Simulation summary

Task: estimate the DFT-PBEsol result for an ultrathin sheet of CdSn₃O₄ (+1% in-plane uniaxial strain perpendicular to the shortest lattice vector) (remark: doubtful).
Answer: CBM effective mass 2.38 m_e

Q: What does DFT-PBEsol give for a sheet of Ge2SSe (-1.2% biaxial strain in its plane) (remark: doubtful)?
A: The CBM effective mass is 0.26 m_e.

Q: What does DFT-PBE give for Al₄Ga₃As₇ in R3m, no. 160 (shear strain of +2.25% between the [1-100] and [0001] directions)?
A: The CBM effective mass is 0.06 m_e.

Task: estimate the DFT-PBEsol result for NaLiNb₂O₆ in R3, no. 146 (remark: doubtful).
Answer: CBM effective mass 1.43 m_e

Task: estimate the DFT-PBEsol result for ZrHfO₄ in P2₁, no. 4.
Answer: CBM effective mass 1.39 m_e

Q: What does DFT (LDA) give for CdH₂O₂ in P-3m1, no. 164?
A: The CBM effective mass is 0.31 m_e.

Task: estimate the DFT-r2SCAN result for rhombohedral In₂O₃ (shear strain of +4.5% between the [1-100] and [0001] directions).
Answer: CBM effective mass 0.19 m_e
When unstrained In2O3 (Ia-3) is measured, the electron mass is 0.3 m_e (density-of-states).

Q: What does DFT-PBE give for Sc₄Ga₃BN₈ in Pm, no. 6?
A: The CBM effective mass is 0.33 m_e.

Q: What does WC give for MgZnSeTe in Pmm2, no. 25 (biaxial ε_∥ = +1%, (001) plane)?
A: The CBM effective mass is 0.13 m_e.

Task: estimate the DFT (LDA) result for CaZn₂N₂ in P-3m1, no. 164 (in the unit cell of SrZn₂N₂) (remark: doubtful: the gap is so narrow that the bands may be inverted).
Answer: CBM effective mass 0.05 m_e

Task: estimate the DFT-r2SCAN result for Mg₃Al₂N₄ in C2/c, no. 15 (+2.4% [100] uniaxial strain).
Answer: CBM effective mass 0.29 m_e

Q: What does DFT-PBEsol give for β-Si₃N₄ in P6₃/m, no. 176 (under biaxial strain of +1% in the (0001) plane, other dimensions fixed) (remark: doubtful)?
A: The CBM effective mass is 0.50 m_e.
In the lab, Si3N4 (amorphous) shows an electron mass of 0.5 m_e (film, approximate value).

Q: What does PBE+D3(BJ) give for SbSBr in Pnma, no. 62 (biaxial ε_∥ = +2%, (010) plane) (remark: doubtful: the k-points may have missed a band edge, or a crossing of bands)?
A: The CBM effective mass is 0.39 m_e.

Task: estimate the DFT-r2SCAN result for SnZrO3 in P4mm.
Answer: CBM effective mass 0.34 m_e

Q: What does PBE+D3(BJ) give for HfPtS₄ in P2/m, no. 10 (-3% [001] uniaxial strain)?
A: The CBM effective mass is 0.44 m_e.

Q: What does DFT (LDA) give for KBiTe₂ in R-3m, no. 166 (biaxial ε_∥ = +1.6%, (0001) plane)?
A: The CBM effective mass is 0.13 m_e.

Q: What does optB88-vdW give for BiAsSeTe₂ in R3m, no. 160 (remark: doubtful: the gap is so narrow that the bands may be inverted)?
A: The CBM effective mass is 0.08 m_e.

Q: What does rVV10 give for Mo₄SeTe₇ in P3m1, no. 156?
A: The CBM effective mass is 0.83 m_e.

Q: What does SCAN give for Pb₄SeTe₃ in P3m1, no. 156 (remark: doubtful)?
A: The CBM effective mass is 0.87 m_e.

Q: What does DFT-PBE give for an ultrathin sheet of InBiSb₄Se₆Te₃ (in-plane ε_xx = ε_yy = +2.4%)?
A: The CBM effective mass is 0.26 m_e.

Task: estimate the DFT-PBEsol result for Y₂GaVO₇ in Cm, no. 8 (-1.5% [010] uniaxial strain) (remark: doubtful).
Answer: CBM effective mass 3.77 m_e

Task: estimate the PBE+U result for Ba₃Al₂TiO₈ in Cm, no. 8 (remark: doubtful).
Answer: CBM effective mass 4.15 m_e

Q: What does DFT-r2SCAN give for MgCd₄ZnS₆ in P3m1, no. 156 (biaxial ε_∥ = +2.4%, (10-10) plane)?
A: The CBM effective mass is 0.18 m_e.

Task: estimate the AM05 result for BiAlO₃ in R3m, no. 160.
Answer: CBM effective mass 0.31 m_e

Task: estimate the mBJ result for perovskite CdSnO₃.
Answer: CBM effective mass 0.28 m_e

Q: What does DFT-PBEsol give for 10H-SiC in P3m1, no. 156 (-2% [0001] uniaxial strain)?
A: The CBM effective mass is 0.48 m_e.
Experiment gives unstrained SiC (phase not stated) an electron mass of 0.6 m_e (mean value).

Q: What does r²SCAN+SOC give for MgZn3SeTe3 in P3m1 (at 3 GPa)?
A: The CBM effective mass is 0.15 m_e.

Task: estimate the GLLB-SC result for an ultrathin sheet of Pb₃GeSSe₂Te (uniaxially strained by +1.5% along a shortest lattice vector).
Answer: CBM effective mass 0.16 m_e

Task: estimate the DFT-PBE result for In₂Ga₃AsN₄ in P1, no. 1 (+0.8% [001] uniaxial strain) (remark: doubtful: the gap is so narrow that the bands may be inverted).
Answer: CBM effective mass 0.04 m_e

Task: estimate the DFT-PBE result for Ba3Zr2S7 in I4/mmm.
Answer: CBM effective mass 0.26 m_e

Task: estimate the revPBE result for an ultrathin sheet of GeBiSbTe₄ (in-plane ε_xx = ε_yy = -0.5%).
Answer: CBM effective mass 0.10 m_e

Task: estimate the DFT-PBEsol result for tetragonal Ru₂Si₃ (biaxial ε_∥ = +0.75%, (001) plane).
Answer: CBM effective mass 1.49 m_e
Measurements on unstrained Ru2Si3 (orthorhombic, Pbcn) find an electron mass of 3.9 m_e (derived from temperature dependence of transport, Hall mobility and Seebeck).